First-principles data

Ta2NbO7F (space group Cmmm, No. 65) was studied in DFT (r2SCAN), where its hole mass (along c) equals 1.4 m_e, its hole mass (along a) equals 2.1 m_e and its hole mass (along b) equals 5.5 m_e.
Within r2SCAN+rVV10, InGaTeSe (space group P3m1, No. 156) is found to have a hole mass (in the ab plane) of 0.88 m_e and a hole mass (along c) of 0.13 m_e.
Within r2SCAN+rVV10, K2UOS3 (space group Immm) is found to have a hole mass (along b) of 0.51 m_e, a hole mass (along c) of 8.4 m_e and a hole mass (along a) of 14 m_e.
HgZn3Te4 (space group Pmn21, No. 31) was studied in r2SCAN+rVV10, where its hole mass (along a) equals 0.50 m_e, its hole mass (along b) equals 0.67 m_e and its hole mass (along c) equals 1.0 m_e.
Within r2SCAN+U, TaVO4 (space group P2/c) is found to have a hole mass (at 14° from c) of 4.7 m_e, a hole mass (along b) of 10 m_e and a hole mass (at 14° from the normal to the bc plane) of 11 m_e.
C6H6N4O (space group P21/c, No. 14) was studied in r2SCAN+rVV10, where its hole mass (at 6° from the normal to the bc plane) equals 0.75 m_e, its hole mass (at 6° from c) equals 3.3 m_e and its hole mass (along b) equals 4.9 m_e.
Within r2SCAN+rVV10, C13H11N7O3 (space group P2/c, No. 13) is found to have a hole mass (along b) of 26 m_e.
Within r2SCAN+rVV10, Lu2CAt2 (space group P-3m1, No. 164) is found to have a hole mass (in the ab plane) of 0.34 m_e and a hole mass (along c) of 1.9 m_e.
CuZnCl3 (space group C2/m, No. 12) was studied in r2SCAN+rVV10, where its hole mass (along b) equals 1.6 m_e and its hole mass (normal to the bc plane) equals 35 m_e.
Within DFT (r2SCAN), MgSn2O5 (space group Cmcm, No. 63) is found to have a hole mass (along c) of 0.72 m_e, a hole mass (along a) of 9.6 m_e and a hole mass (along b) of 16 m_e.
Within DFT (r2SCAN), Li2Cu2IrO6 (space group C2/m, No. 12) is found to have a hole mass (along b) of 1.5 m_e, a hole mass (at 10° from the normal to the ab plane) of 4.7 m_e and a hole mass (at 10° from a) of 5.9 m_e.
PbInSeI (space group R3m, No. 160) was studied in r2SCAN+rVV10, where its hole mass (in the ab plane) equals 0.21 m_e and its hole mass (along c) equals 0.22 m_e.
Within DFT (r2SCAN), Li2TaN2F (space group Pmmn, No. 59) is found to have a hole mass (along a) of 0.25 m_e and a hole mass (along b) of 0.33 m_e.
Within r2SCAN+U, Ac3WO7 (space group Cmcm, No. 63) is found to have a hole mass (along c) of 1.8 m_e, a hole mass (along b) of 6.3 m_e and a hole mass (along a) of 18 m_e.
MnP4O11 (space group P21/c, No. 14) was studied in r2SCAN+U, where its hole mass (at 10° from [101]) equals 12 m_e and its hole mass (at 9° from [10−1]) equals 31 m_e.
LiTlThS3 (space group Cmcm) was studied in r2SCAN+rVV10, where its hole mass (along a) equals 0.54 m_e, its hole mass (along b) equals 0.90 m_e and its hole mass (along c) equals 0.97 m_e.
Y3Si3O10F (space group P21/c, No. 14) was studied in DFT (r2SCAN), where its hole mass (along b) equals 3.0 m_e and its hole mass (at 9° from [10−1]) equals 21 m_e.
Ca4BiI5 (space group C2/m, No. 12) was studied in r2SCAN+rVV10, where its hole mass (along b) equals 0.24 m_e, its hole mass (at 12° from c) equals 4.9 m_e and its hole mass (at 12° from the normal to the bc plane) equals 9.5 m_e.
Within DFT (r2SCAN), KSrPuO4 (space group Cm, No. 8) is found to have a hole mass (along b) of 1.8 m_e and a hole mass (at 5° from [10−1]) of 39 m_e.
Within r2SCAN+U+rVV10, C14H18Co2N2O14 (space group P-1, No. 2) is found to have a hole mass (at 2° from a) of 10 m_e and a hole mass (at 18° from the normal to the ac plane) of 35 m_e.
NaBiCd2Cl8 (space group P2/m) was studied in r2SCAN+rVV10, where its hole mass (at 3° from the normal to the bc plane) equals 1.6 m_e, its hole mass (at 3° from c) equals 2.4 m_e and its hole mass (along b) equals 2.7 m_e.
Within r2SCAN+rVV10, NaLa2PaSe6 (space group R3, No. 146) is found to have a hole mass (in the ab plane) of 6.1 m_e and a hole mass (along c) of 5.7 m_e.
C4H11NO2S (space group Pmn21) was studied in r2SCAN+rVV10, where its hole mass (along b) equals 0.81 m_e, its hole mass (along a) equals 3.2 m_e and its hole mass (along c) equals 4.1 m_e.
Within r2SCAN+U, MnTiO3 (space group Cmcm, No. 63) is found to have a hole mass (along c) of 0.87 m_e and a hole mass (along a) of 1.2 m_e.
CsAgGeF6 (space group P312, No. 149) was studied in DFT (r2SCAN), where its hole mass (in the ab plane) equals 32 m_e.
Within r2SCAN+U, AgNiCrF6 (space group P-31c, No. 163) is found to have a hole mass (in the ab plane) of 14 m_e and a hole mass (along c) of 6.3 m_e.
Within r2SCAN+U+rVV10, Rb2WBr6 (space group C2/m, No. 12) is found to have a hole mass (along b) of 2.1 m_e, a hole mass (at 2° from c) of 3.0 m_e and a hole mass (at 2° from the normal to the bc plane) of 11 m_e.
Within DFT (r2SCAN), Ag7VF12 (space group R-3, No. 148) is found to have a hole mass (in the ab plane) of 2.5 m_e and a hole mass (along c) of 6.6 m_e.
Gd3ZnAlS7 (space group P63, No. 173) was studied in DFT (r2SCAN), where its hole mass (in the ab plane) equals 0.93 m_e and its hole mass (along c) equals 2.5 m_e.
Within DFT (r2SCAN), NaCuZr2F11 (space group P-1, No. 2) is found to have a hole mass (along [110]) of 8.8 m_e.
Within DFT (r2SCAN), PrGdZn2As2O2 (space group P4mm, No. 99) is found to have a hole mass (in the ab plane) of 0.31 m_e and a hole mass (along c) of 2.0 m_e.
C8H16CaO9P2 (space group C2/c, No. 15) was studied in r2SCAN+rVV10, where its hole mass (at 13° from c) equals 6.6 m_e, its hole mass (along b) equals 16 m_e and its hole mass (at 13° from the normal to the bc plane) equals 27 m_e.